DFT results

compound  system  functional  remark  result
Si(100)-(2×1) with coadsorbed NH₂ and H (one pair per dimer, all NH₂ along one edge of the dimer row)  band of the antisymmetric N-H stretch of NH2 bonded to Si (2 modes per cell) at the reacting site before the step N-H* + Hf(NEtMe)4 → N-Hf(NEtMe)3* + HNEtMe, 1.2 nm² cell  rev-vdW-DF2  -  harmonic wavenumber (intensity-weighted mean) 3456 cm-1
AlN  complex formed by a Ge substitutional on Al and an Al monovacancy (GeAl–VAl), charge -1, spin 1/2, about Cs symmetry  r2SCAN on HSE06 geometries  -  net spin on all the Al atoms 0.00 electrons; net spin on all the Ge atoms 0.00 electrons; net spin on all the N atoms 1.00 electrons
amorphous Ga-Zn mixed oxide with a molar Ga-to-Zn ratio of 1:2  11 O atoms (those within 4 Å of the defect) at interstitial H (charge -1; as H on metal; nearest metals Zn at 1.7 Å, Ga at 1.8 Å, Ga at 2.7 Å, Zn at 2.8 Å and Zn at 3.0 Å)  r²SCAN  not checked against measurements; a learned potential made the glass; usually not the lowest form at this charge; includes a lasting rearrangement of the glass; without the cell's charged background, about 0.2 eV higher per unit of positive charge  mean initial-state O 1s binding-energy shift (relative to the same atoms without the defect) -0.10 eV
Zn/Ta-substituted TiO₂ with the α-PbO₂ crystal structure (4 Ti-site Zn and 8 Ti-site Ta per 12 f.u.)  lowest arrangement found, stress-free  HSE06 on r2SCAN+rVV10 geometries  the same calculation in r2SCAN+rVV10 missed its lab check; these methods wrongly put other TiO2 phases below rutile; the α-PbO2-type cell's phonons weren't tested  energy relative to the rutile phase 31.6 meV per formula unit
Mo/o-Hf₀.₅Zr₀.₅O₂/Mo stack in short circuit ((001)-oriented Pca2_1 film, (110)-oriented metal)  8 cation planes thick, ordered alloy, bcc Mo strained to fit the film, abrupt single-domain model, polarization counted from cubic fluorite, with W in place of the metal of the electrode's first plane at its top interface, polarized away from the top interface  HSE06 band edges on the r2SCAN+rVV10 line-up  this method missed its lab check  electron barrier (interface that the polarization points away from) 1.94 eV; electron barrier (interface that the polarization points toward) 2.01 eV; hole barrier (interface that the polarization points away from) 3.82 eV; hole barrier (interface that the polarization points toward) 3.75 eV
amorphous mixed oxide of indium, gallium and zinc in the atomic proportions 5:1:6  O atom (bonded to 3 In and 1 Zn; 2.50 Å from the defect) at an O vacancy with one H 2.0 Å away (charge -1; as H on metal; the missing O was bonded to 1 In, 1 Ga and 1 Zn; the metals nearest to the vacant site are Zn at 1.6 Å, Ga at 1.7 Å, In at 2.3 Å, Zn at 3.4 Å and In at 3.4 Å)  r²SCAN  not checked against measurements; a learned potential made the glass; it may ionize in a larger cell; metals trap two of the electrons, and in HSE06 such forms are almost never as stable as charge +1; without the cell's charged background, about 0.2 eV higher per unit of positive charge; with the core hole its sign may differ  initial-state O 1s binding-energy shift (relative to its element's mean in the defect-free film) -0.32 eV; initial-state O 1s binding-energy shift (relative to the same atom without the defect) -0.29 eV
HCOOH* fragmentation step giving HCO* + OH* on an Ir(100) slab  -  optB88-vdW//rev-vdW-DF2  the same calculation in rev-vdW-DF2 missed its lab check  activation barrier from the adsorbed reactant 0.23 eV; energy of the transition state relative to the gas-phase reactant -0.64 eV
amorphous In-Ga-Zn oxide (In:Ga:Zn = 2:1:3)  O atom (bonded to 2 Ga and 1 Zn; 1.84 Å from the defect) at an O vacancy (charge +2; the missing O was bonded to 1 Ga and 3 Zn; nearest metals Zn at 2.2 Å, Ga at 2.2 Å, Zn at 2.2 Å, Zn at 2.6 Å and Ga at 3.2 Å)  HSE06 on r2SCAN geometries  such values missed their lab check; a learned potential made the glass; includes a lasting rearrangement of the glass  quadrupole coupling C_Q of ¹⁷O 4.65 MHz
a-HfO₂ with 6.7 F/nm²  ligand transfer F* + Sn(acac)2 → acac* + SnF(acac), which hands acac to a top Hf atom (originally bonded to 5 F and 1 O), 1.19 nm² cell  r2SCAN+rVV10  this method missed its lab check on barriers; a higher saddle may lie on the way; a lower path may exist; one patch of a glass that a learned potential made; the saddle may be that of another motion; the surface is metastable, as it has a lower form  activation barrier (from the adsorbed state) 0.59 eV; transition-state energy (relative to the separated reactants) -1.06 eV; reverse barrier (from an intermediate) 0.66 eV
hexagonal La₂O₃  complex formed by a Hf substitutional on La and a Sr substitutional on La (HfLa–SrLa), charge 0, on the O site with 4 La at 2.37 to 2.45 Å  r²SCAN  such values missed their lab check, which had only other elements  initial-state La 3d binding-energy shift from the perfect crystal (one atom 2.3 Å from the defect's centre) -0.08 eV; initial-state La 3d binding-energy shift from the perfect crystal (one atom 3.1 Å from the defect's centre) -0.03 eV; initial-state La 3d binding-energy shift from the perfect crystal (one atom 3.6 Å from the defect's centre) -0.01 eV; initial-state La 3d binding-energy shift from the perfect crystal (one atom 4.6 Å from the defect's centre) 0.21 eV; initial-state La 3d binding-energy shift from the perfect crystal (one atom 4.7 Å from the defect's centre) -0.05 eV; initial-state La 3d binding-energy shift from the perfect crystal (one atom 5.1 Å from the defect's centre) -0.22 eV
bixbyite In₂O₃  Ag substitutional on In (AgIn), charge -1, spin 1/2, on the In site with 6 O at a mean 2.19 Å, about C2 symmetry, nucleus: In with 6 O at 2.13 to 2.25 Å, 3.43 Å from the atom with the most spin, mean of 2 alike  HSE  the isotropic part lacks core polarization  principal ¹¹⁵In hyperfine value (smallest in size) -19.6 MHz; principal ¹¹⁵In hyperfine value (middle in size) -20.3 MHz; principal ¹¹⁵In hyperfine value (largest in size) -20.6 MHz
monoclinic Ga₂O₃  interstitial N atom (Nᵢ), neutral, 1 unpaired electron, 1e20 defects/cm³  r2SCAN + T-matrix and Boltzmann transport  this method missed its lab check; leaves out scattering by the defect's spin or reorientation; the longest shear waves are probably too slow  mean phonon-defect scattering rate (1 THz) 0.22 ns⁻¹